1. Hf5Ru4Co in P4/mmm, (101) surface, 9.4 Å film: HSE06 (remark: doubtful) work function 3.53 eV
2. titanium vanadium germanide (TiVGe) in P4/nmm, (001) face, slab thickness = 14.0 Å: r2SCAN mean distance to the nearest neighbour 2.560 Å, distance between the film's outermost nuclei 11.63 Å, shortest distance between two atoms 2.526 Å
3. intermetallic Pd6CuZn2 in Fmmm: PET-OMAD-S (machine-learned potential) energy of formation -0.34 eV/atom
4. Mg2Hf2Ti in I4/mmm, neutral H interstitial, 25-atom cell: r²SCAN+SOC density of states within about 0.4 eV of the Fermi level 0.657 states/eV per atom